Calculated properties

According to HSE06-D3(BJ)//r²SCAN+rVV10, the reaction (O)2SiH(NMe2)* + H2O → (O)2SiH(OH)* + HNMe2 (co-reactant's ligand exchange; following O-H* + SiH(NMe2)3 → O-SiH(NMe2)2* + HNMe2 and then O-H* + O-SiH(NMe2)2* → (O)2SiH(NMe2)* + HNMe2; the grafted Si is bonded to two O of the surface) on OH-terminated amorphous SiO₂ (4.1 OH nm⁻²) (slab area 1.45 nm² per cell) (remark: one patch of a glass that a learned potential made) has a lowest unoccupied level of the slab (after the step, with any gaseous product gone, relative to vacuum) of -1.88 eV.
At the r²SCAN ΔSCF on r²SCAN+rVV10 geometries level, a Ta atom (in C12H29N3Ta; bonded to 3 N, and to 2 O of the surface) of the adsorbed product of the step O-H* + Ta(NtBu)(NEt2)3 → O-Ta(NtBu)(NEt2)2* + HNEt2 on amorphous HfO2 with 6.7 OH per nm² (coverage 0.84 per nm²) (remark: its lab check passed, but had no case like this; one small patch, and a learned potential made the glass; its calibration, in a metal, may not carry over; the product may have lower forms; less sure for a transition metal in a compound) shows a core-level Ta 4f7/2 binding energy (from the vacuum level of the adsorbate-free surface, calibrated to one measured line) of 28.57 eV.
According to r2SCAN, chlorine on the carbon site next to boron on the carbon site in 4H-carborundum (4H polytype, charge +2, on the C site with 4 Si at 1.88 to 1.90 Å and the C site with 4 Si at 1.89 Å, atom: Cl with 4 Si at 2.25 to 2.33 Å, part of the defect) has a Bader charge of Cl (ground state) of -0.94 e.
According to r²SCAN on r²SCAN+rVV10 geometries, a surface O atom (bonded to H and 2 Zr, and to Al of the adsorbate; level with the adsorbate-free surface's top heavy atom) beside the adsorbed product of the step O-H* + AlMe2(OiPr) → O-AlMe(OiPr)* + CH4 on ZrO₂(001) (monoclinic, hydroxylated, bridging OH at 7.5 nm⁻²) (0.93 nm⁻² coverage) (remark: the product may have lower forms) has a Bader charge of O (ground state) of -1.39 e and a Bader charge of O (with the core hole, counting its charge) of -1.04 e.
According to r2SCAN, an extra V atom in amorphous Ta50C25N25 (relaxed from the largest voids, mean over sites) (remark: this method missed its lab check; a learned potential made the glass; the glass settled further at some sites; single hops understate the barrier to diffusion) has a barrier of the easiest single hop of 2.42 eV.
At the r²SCAN on r²SCAN+rVV10 geometries level, intact adsorbed Si2Cl6 on TaN(100) (cubic, clean, distorted) (0.65 nm⁻² coverage) (remark: the thin slab distorts; the surface is metastable, as it has a lower form; partly dissociated, with a bond stretched by over 18%) shows a work function with the adsorbate of 4.19 eV.
According to DD-PBE0 on HSE06 geometries, an oxygen self-interstitial next to silicon on the aluminum site in α-aluminium oxide (charge 0, spin 1/2, about C1 symmetry, nucleus: Al with 7 O at 1.87 to 2.15 Å, 1.87 Å from the atom with the most spin) (remark: this charge is never the stable one) has a quadrupole coupling eQVzz/h of ²⁷Al of 2.37 MHz and a net spin on the atom (in its Voronoi cell) of -0.008 electrons.
At the r²SCAN+rVV10 level, the reaction Se-Se + CH3OH → Se-OCH3 + H-Se of one molecule with one Se-Se bond in amorphous GeSe2 (at one 2.38 Å bond picked for a low transition state, with the attacked Se bonded to 1 Ge and 1 Se, and the leaving Se to 1 Ge and 1 Se at an angle of 96° to the bond) (remark: barely checked against measurements; a learned potential made the glass; probably about 0.2 eV too low, to judge by coupled cluster on molecules; a higher saddle may lie on the way) shows an activation barrier (from the molecule's lowest state beside the bond) of 2.03 eV.
At the LAK ΔSCF on r²SCAN geometries level, an O atom (bonded to 2 Zr at 2.13 to 2.31 Å and 2 Hf at 2.17 to 2.30 Å; 3.5 Å from the defect's centre; 4.1 Å into the orthorhombic Hf0.5Zr0.5O2 from the electrode's outer plane that the polarization points away from) at interstitial H (1.5 Å into the orthorhombic Hf0.5Zr0.5O2 from the electrode's outer plane that the polarization points away from) in a stack of orthorhombic Hf₀.₅Zr₀.₅O₂ film between (001)-oriented tungsten electrodes (remark: atoms' shifts narrowly missed their lab check; one small model of the interface) shows a core-level O 1s binding-energy shift (relative to the same atom without the defect) of 0.03 eV.
According to harmonic transition-state theory on RPBE//rev-vdW-DF2, the reaction HCOOH* → HCO* + OH* on Ru(0001) precovered with 1.9 (MeCp) per nm² (cell cross-section 1.59 nm^2) (remark: an adsorbed state may be short-lived) has a log10 of the backward rate constant in s⁻¹ (300 °C, per site at unit coverages) of 4.6.
According to RPBE on r²SCAN geometries, the P PKA in indium(III) phosphide (space group F4̄3m) (primary knock-on atom with 4 bonds to In, given 17.2 eV of kinetic energy roughly 3° from [110], 33° from head-on with a bonded neighbor, aimed 0.2 Å wide of the P atom 4.2 Å ahead, one 144-atom simulation at 0 K) (remark: not checked against measurements) has an energy stored in the relaxed damage of 4.70 eV.
At the CCSD(T)//ωB97X-D3(BJ) level, the gas-phase dissociative electron attachment e⁻ + GeH3(OtBu) → GeH3 + OtBu⁻ (remark: not checked against measurements) shows a thermochemical threshold energy at 0 K of 1.95 eV.
According to r²SCAN+rVV10//rev-vdW-DF2, the overall reaction 2 Ni(CH₂CHCH₂)₂(g) + 3 SiH₂Cl₂(g) ⟶ Ni₂Si(s) + 2 SiHCl₃(g) + 4 CH₃CHCH₂(g) (remark: this method missed its lab check, putting depositions too far uphill) has an electronic reaction energy of -5.34 eV, a reaction free energy with each gas at 1 bar (200 °C) of -5.91 eV, a reaction free energy with each gas at 1 bar (300 °C) of -6.09 eV and a reaction free energy with each gas at 1 bar (400 °C) of -6.26 eV.
At the PBEsol level, the band of the umbrella of CH3 bonded to three Mo (mixed with the antisymmetric deformation of CH3 bonded to three Mo; one mode per cell) at the reacting site after the step GaMe3 → GaMe2* + Me* on Mo(110) (clean) (supercell cross-section 1.1 nm²) (remark: such values missed their lab check in r2SCAN+rVV10; the product may have lower forms) shows a harmonic wavenumber of 1174 cm-1.
At the r²SCAN+rVV10 level, N₂O adsorbed on the W(110)(2×1)-O surface with O in threefold hollows at 1/2 ML (molecular adsorption, coverage 0.88 nm⁻²) (remark: at best metastable, as a reacted form is lower in r2SCAN+rVV10) shows a net Bader charge on the adsorbate of -1.04 e and a work function change on adsorption of 0.39 eV.
At the HSE06 on r²SCAN geometries level, an O atom (bonded to 1 In, 1 Ga and 2 Zn; 3.27 Å from the defect) at an O vacancy (charge 0; the missing O was bonded to 1 Ga and 2 Zn; nearest metals Zn at 1.6 Å, Ga at 1.6 Å, Zn at 2.1 Å, Zn at 3.3 Å and Ga at 3.3 Å) in amorphous 1:1:2 indium-gallium-zinc oxide (remark: such values missed their lab check; a learned potential made the glass; includes a lasting rearrangement of the glass) shows a quadrupole coupling C_Q of ¹⁷O of -2.36 MHz.
According to PBEsol, the band of the antisymmetric Zr-O stretch of OH bonded to In and Zr (mixed with the bend of OH bonded to In and Zr; one mode per cell) at the reacting site after the step O-ZrCl3* + H2O → O-ZrCl2(OH)* + HCl (earlier: ZrCl4 binds at O-H and loses Cl as HCl) on a-InGaZnO₄ (6.9 OH/nm²) (supercell cross-section 1.2 nm²) (remark: one small patch, and a learned potential made the glass; other bonds also changed, which the equation doesn't show; the product may have lower forms) has a mean length of the stretching bonds of 2.118 Å.
At the optB88-vdW//rev-vdW-DF2 level, CH₃NC(CH₂)NCH₂ adsorbate on Al/Cu-terminated η2-CuAl(001) slab (axes b < c < a) (remark: the same calculation in rev-vdW-DF2 missed its lab check) shows a formation energy (against CH4(g), NH3(g) and H2(g)) of 3.23 eV.
At the r²SCAN-D4//ωB97X-D3(BJ) level, the product complex for the gas-phase ligand-exchange reaction BH₂Br + AlH₃ → BH₃ + AlH₂Br (S = 0) (remark: not checked against measurements) shows an enthalpy at 298 K relative to the separated reactants of -248.7 kJ/mol.
According to r2SCAN, cleavage along a (111) plane doped with Ge at Si sites in cobalt disilicide (space group Fm3̄m) (CaF2-type structure, Ge areal density 2.05 nm⁻² or 1 per 4 in-plane primitive cells, neutral supercell, cut between layers spaced 1.53 Å, Si outermost on both faces) has a rigid separation energy (at a rigid opening of 2.2 Å) of 3.063 J/m² and a rigid separation energy (rigidly separated, far apart) of 3.237 J/m².
According to PBEsol, the band of the Al-O stretch of OH bonded to Al (2 modes per cell) at the reacting site after the step O-H* + HfCl4 → O-HfCl3* + HCl on (101̄0) surface of AlN with one OH group bonded to each outermost aluminum and one hydrogen atom to each outermost nitrogen (supercell cross-section 0.9 nm²) (remark: the product may have lower forms) has a mean length of the stretching bonds of 1.737 Å.
According to LAK on r²SCAN geometries, an O atom (bonded to 2 Ga and 1 Zn; 3.57 Å from the defect) at interstitial H (charge +1; as a hydroxyl; nearest metals Ga at 2.4 Å, Zn at 2.5 Å, Ga at 2.5 Å, Ga at 2.6 Å and Zn at 3.3 Å) in amorphous gallium zinc oxide with an atomic Ga:Zn ratio of 2:1 (remark: such values missed their lab check; a learned potential made the glass) has a quadrupole coupling C_Q of ¹⁷O of 5.11 MHz.
At the transition-state theory on r²SCAN+rVV10 level, the reaction Si-N + CH3OH → Si-OCH3 + H-N of one molecule with one Si-N bond in Si₂N₂O (amorphous) (N bound to 3 Si is displaced from Si with 1 O and 3 N ligands, at a single representative 1.69 Å bond forming Si–N–Si angles of 90° and 156°) (remark: not checked against measurements; a learned potential made the glass; other bonds change too; includes the molecule's move from another atom, where it may react more easily; the attacked bond doesn't fully break; no tunnelling or back reaction) shows a log10 of the prefactor in s⁻¹ (including the zero-point term, 25 °C) of 14.8, a log10 of the rate constant in s⁻¹ (once the molecule is beside the bond, 400 °C) of 1.0, a log10 of the prefactor in s⁻¹ (including the zero-point term, 400 °C) of 13.8, a log10 of the rate constant in s⁻¹ (once the molecule is beside the bond, 900 °C) of 6.2 and a log10 of the prefactor in s⁻¹ (including the zero-point term, 900 °C) of 13.5.
At the BEEF-vdW on rescaled rev-vdW-DF2 geometries level, a single Zr-for-Al substitution 2.1 Å under the mixed Al–Co termination of CoAl(110) (remark: the same calculation in rev-vdW-DF2 missed its lab check on pure metals) shows a substitution energy (Zr taken from solid Zr, Al returned to solid Al) of 0.68 eV and a segregation energy (from the like site 4.1 Å deep, negative if this site is favored) of -0.28 eV.